Calculated properties

## the reaction Rh(CH2CHCH2)(CO)2* → Rh(CO)2* + CH2CHCH2* on Rh(211) precovered with 1.9 CH2CHCH2 per nm², 1.07 nm² cell
optB88-vdW//rev-vdW-DF2 results
remark: the same calculation in rev-vdW-DF2 missed its lab check on clean surfaces' barriers; the layer rearranges into a higher form than its reference, and a lower one may exist; the clean surface was searched harder than the layer; the clean surface's value is doubtful
energy of the transition state less that on the clean surface, both relative to the gas: 0.78 eV

## reaction CH3OH* → CH3* + OH* on Ru(0001) precovered with 2.9 tmm per nm², 1.02 nm² cell, tmm: trimethylenemethane
r²SCAN+rVV10//rev-vdW-DF2 results
remark: the same calculation in rev-vdW-DF2 missed its lab check on clean surfaces' barriers; a lower path, on which other bonds change too, may exist; only an estimate, as no saddle converged; it binds differently on the clean surface
energy of the transition state less that on the clean surface, both relative to the gas: 0.63 eV

## reaction MoCp(CO)2(NO)* → MoCp(CO)(NO)* + CO* on Mo(110) precovered with 9.1 CO per nm², in-plane cell area 1.75 nm²
rev-vdW-DF2 results
remark: this method missed its lab check on clean surfaces' barriers; the barrier may be too high, as the path starts above the reactants' lowest state
energy of the transition state less that on the clean surface, both relative to the gas: 2.04 eV

## the reaction Ir(C2H4)2(acac)* → Ir(CH3C(O)CC(CH3)O)(C2H4)2* + H* on Ir(111) precovered with 15.5 Zn per nm², 1.61 nm² cell, acac: acetylacetonate
optB88-vdW//rev-vdW-DF2 results
remark: the same calculation in rev-vdW-DF2 missed its lab check on clean surfaces' barriers; the barrier may be far too high, as the path may not begin at the reactant's lowest pose; it binds differently on the clean surface
energy of the transition state less that on the clean surface, both relative to the gas: 2.32 eV